formula & space group & case & theory & remark & computed electronic band gap [eV] \\
\hline
Cr$_{2}$Pd$_{5}$Pt & I4/mmm & - & DFT-PBEsol & not the ground state & 0.0 \\
(11$\bar{2}$0) Y$_{5}$N surface & R$\bar{3}$m & slab thickness = 5.2 Å & HSEsol & - & 0.0 \\
Cu2CaSiTe4 & Fmm2 & - & DFT-HSE06 & - & 1.8 \\
Mo2Ru5 & R-3m & (0001) surface, 15.5 Å film & DFT-PBEsol & - & 0.0 \\
Sr4Ca3 & - & (110) film, about 10 Å thick ({110} on the underlying cubic axes), with Y for the outermost Ca & DFT-HSE06 & - & 0.0 \\
(10$\bar{1}$0) Y$_{2}$RhGa$_{3}$ surface & P6$_{3}$/mmc & slab thickness = 4.7 Å & PBEsol+DMFT & - & 0.0 \\
Cs3RbHg4 & P1 & - & DFT-HSE06 & - & 0.0 \\
K3NbSe2Te2 & Fmm2 & - & r2SCAN+D3(BJ) & - & 1.5 \\